First-principles data

According to r2SCAN meta-GGA, tetragonal FeRhAu2 in P4mm has a nearest-neighbour Fe–Rh distance of 2.52 angstrom, a nearest-neighbour Fe–Au distance of 2.74 angstrom and a nearest-neighbour Rh–Au distance of 2.86 angstrom.

At the r2SCAN meta-GGA level, BaPtSi in P213 shows a nearest-neighbour Pt–Si distance of 2.39 angstrom and a nearest-neighbour Ba–Pt distance of 3.11 angstrom.

According to r2SCAN meta-GGA, tetragonal Cr2PdPt9 in P4/mmm has a nearest-neighbour Cr–Pt distance of 2.72 angstrom, a shortest Pt–Pt distance of 2.75 angstrom and a nearest-neighbour Pd–Pt distance of 2.76 angstrom.

At the r2SCAN meta-GGA level, orthorhombic Sr3In6Sn5 in Pmmn shows a nearest-neighbour In–Sn distance of 2.88 angstrom and a nearest-neighbour Sr–Sn distance of 3.50 angstrom.

According to r2SCAN meta-GGA, hexagonal K3LaTe2O9 in P63/mmc has a nearest-neighbour Te–O distance of 1.87 angstrom, a nearest-neighbour La–O distance of 2.37 angstrom and a nearest-neighbour K–O distance of 2.87 angstrom.

At the r²SCAN+rVV10 level, rhombohedral K3Y3ThTe8 in R-3m shows a nearest-neighbour Y–Te distance of 3.09 angstrom, a nearest-neighbour Th–Te distance of 3.15 angstrom and a nearest-neighbour K–Te distance of 3.49 angstrom.

At the r²SCAN+rVV10 level, cubic Na8SnSb4 in Fd-3m shows a nearest-neighbour Sn–Sb distance of 2.84 angstrom, a nearest-neighbour Na–Sb distance of 3.17 angstrom and a nearest-neighbour Na–Sn distance of 3.19 angstrom.

At the r2SCAN meta-GGA level, triclinic CuSnF6 in P-1 shows a nearest-neighbour Cu–F distance of 1.93 angstrom and a nearest-neighbour Sn–F distance of 1.94 angstrom.

At the r²SCAN+U level, Cs3NaPu2Br9 in P-3m1 shows a nearest-neighbour Pu–Br distance of 2.87 angstrom, a nearest-neighbour Na–Br distance of 2.89 angstrom and a nearest-neighbour Cs–Br distance of 4.01 angstrom.

According to r2SCAN meta-GGA, tetragonal La2NiPt3As4 in P-4m2 has a nearest-neighbour Pt–As distance of 2.50 angstrom, a nearest-neighbour Ni–As distance of 2.53 angstrom and a nearest-neighbour La–Ni distance of 3.27 angstrom.

At the r²SCAN+rVV10 level, orthorhombic Rb2CuCrSe4 in Fddd shows a nearest-neighbour Cr–Se distance of 2.28 angstrom, a nearest-neighbour Cu–Se distance of 2.39 angstrom and a nearest-neighbour Rb–Se distance of 3.45 angstrom.

At the r²SCAN+rVV10 level, orthorhombic BaYAuTe3 in Pnma shows a nearest-neighbour Au–Te distance of 2.71 angstrom, a nearest-neighbour Y–Te distance of 3.08 angstrom and a nearest-neighbour Ba–Te distance of 3.49 angstrom.

At the r2SCAN meta-GGA level, tetragonal LaRuGe in I4/mmm shows a nearest-neighbour Ru–Ge distance of 2.60 angstrom and a nearest-neighbour La–Ru distance of 3.00 angstrom.

According to r2SCAN meta-GGA, trigonal AgGa(SeO4)2 in P-3 has a nearest-neighbour Se–O distance of 1.62 angstrom, a nearest-neighbour Ga–O distance of 1.96 angstrom and a nearest-neighbour Ag–O distance of 2.85 angstrom.

At the r2SCAN meta-GGA level, tetragonal CrPd14Sn in P4/mmm shows a nearest-neighbour Cr–Pd distance of 2.75 angstrom, a shortest Pd–Pd distance of 2.76 angstrom and a nearest-neighbour Pd–Sn distance of 2.77 angstrom.

At the r2SCAN meta-GGA level, tetragonal Ti4RhPd3 in P4/mmm shows a nearest-neighbour Ti–Rh distance of 2.68 angstrom and a nearest-neighbour Ti–Pd distance of 2.77 angstrom.

According to r²SCAN+rVV10, orthorhombic C5H6AgN3O2 in Fdd2 has a nearest-neighbour C–H distance of 1.09 angstrom, a nearest-neighbour C–N distance of 1.16 angstrom, a nearest-neighbour C–O distance of 1.25 angstrom, a nearest-neighbour O–N distance of 1.25 angstrom and a nearest-neighbour Ag–N distance of 2.07 angstrom.

According to r2SCAN meta-GGA, CaY in P4/nmm has a shortest Y–Y distance of 3.48 angstrom and a nearest-neighbour Ca–Y distance of 3.79 angstrom.

At the r2SCAN meta-GGA level, tetragonal Mg5AgZn2 in I4/mcm shows a shortest Zn–Zn distance of 2.50 angstrom, a nearest-neighbour Mg–Zn distance of 2.78 angstrom and a nearest-neighbour Mg–Ag distance of 2.91 angstrom.

According to r2SCAN meta-GGA, orthorhombic YbBi2S4 in Pnma has a nearest-neighbour Bi–S distance of 2.62 angstrom and a nearest-neighbour Yb–S distance of 2.87 angstrom.

According to r2SCAN meta-GGA, Tl2Ba3UO9 in P-3m1 has a nearest-neighbour U–O distance of 2.07 angstrom, a nearest-neighbour Tl–O distance of 2.19 angstrom and a nearest-neighbour Ba–O distance of 2.83 angstrom.

According to r2SCAN meta-GGA, Mn4Pd7Au in P-1 has a nearest-neighbour Mn–Pd distance of 2.65 angstrom and a nearest-neighbour Pd–Au distance of 2.76 angstrom.

At the r²SCAN+rVV10 level, CsAgDyCl5 in C2/c shows a nearest-neighbour Ag–Cl distance of 2.59 angstrom, a nearest-neighbour Dy–Cl distance of 2.62 angstrom and a nearest-neighbour Cs–Cl distance of 3.39 angstrom.

According to r2SCAN meta-GGA, triclinic V2Co2Ni5 in P-1 has a nearest-neighbour V–Co distance of 2.42 angstrom, a nearest-neighbour Co–Ni distance of 2.45 angstrom and a nearest-neighbour V–Ni distance of 2.45 angstrom.